Computed values

According to r2SCAN, ZrPd7Ga2 [I4/mmm] has a plasma energy of 3.36 eV, a square root of the mean-square Fermi velocity of 4.41 ×10⁵ m/s, a resistivity–mean free path product (ρλ) of 23.3 ×10⁻¹⁶ Ω m², a smallest principal plasma frequency of 2.31 eV, a max. plasma freq. of 3.78 eV and a ρλ along the most favorable axis of 18.5 ×10⁻¹⁶ Ω m².
At the r2SCAN level, orthorhombic CoIrRuV [Pmmm] shows a plasma energy of 4.61 eV, a square root of the mean-square Fermi velocity of 3.38 ×10⁵ m/s, a resistivity–mean free path product (ρλ) of 8.72 ×10⁻¹⁶ Ω m², a smallest principal plasma frequency of 4.18 eV, a max. plasma freq. of 4.87 eV and a ρλ along the most favorable axis of 7.56 ×10⁻¹⁶ Ω m².
According to r2SCAN, tetragonal GeIn4Y3 [I4/mcm] has a plasma energy of 2.67 eV, a square root of the mean-square Fermi velocity of 3.78 ×10⁵ m/s, a resistivity–mean free path product (ρλ) of 30.0 ×10⁻¹⁶ Ω m², a smallest principal plasma frequency of 2.54 eV, a max. plasma freq. of 2.73 eV and a ρλ along the most favorable axis of 28.3 ×10⁻¹⁶ Ω m².
According to r2SCAN, Pd6CuIn3 [P21/m] has a plasma energy of 5.28 eV, a square root of the mean-square Fermi velocity of 7.36 ×10⁵ m/s, a resistivity–mean free path product (ρλ) of 13.4 ×10⁻¹⁶ Ω m², a smallest principal plasma frequency of 4.55 eV, a max. plasma freq. of 6.02 eV and a ρλ along the most favorable axis of 10.2 ×10⁻¹⁶ Ω m².
According to r2SCAN, monoclinic Ba4In3 [C2/c] has a plasma energy of 1.73 eV, a square root of the mean-square Fermi velocity of 2.32 ×10⁵ m/s, a resistivity–mean free path product (ρλ) of 41.7 ×10⁻¹⁶ Ω m², a smallest principal plasma frequency of 1.36 eV, a max. plasma freq. of 2.22 eV and a ρλ along the most favorable axis of 26.7 ×10⁻¹⁶ Ω m².
According to r2SCAN, Co2Ni2Pt5 [C2/m] has a plasma energy of 4.76 eV, a square root of the mean-square Fermi velocity of 3.91 ×10⁵ m/s, a resistivity–mean free path product (ρλ) of 10.5 ×10⁻¹⁶ Ω m², a smallest principal plasma frequency of 4.48 eV, a max. plasma freq. of 5.01 eV and a ρλ along the most favorable axis of 9.27 ×10⁻¹⁶ Ω m².
According to r2SCAN, tetragonal Ag2Al2Ca [I4/mmm] has a plasma energy of 6.51 eV, a square root of the mean-square Fermi velocity of 8.51 ×10⁵ m/s, a resistivity–mean free path product (ρλ) of 10.3 ×10⁻¹⁶ Ω m², a smallest principal plasma frequency of 5.52 eV, a max. plasma freq. of 6.95 eV and a ρλ along the most favorable axis of 9.06 ×10⁻¹⁶ Ω m².
According to r2SCAN, monoclinic CoSc2Sn2 [C2/m] has a plasma energy of 1.89 eV, a square root of the mean-square Fermi velocity of 2.55 ×10⁵ m/s, a resistivity–mean free path product (ρλ) of 38.9 ×10⁻¹⁶ Ω m², a smallest principal plasma frequency of 1.36 eV, a max. plasma freq. of 2.52 eV and a ρλ along the most favorable axis of 23.2 ×10⁻¹⁶ Ω m².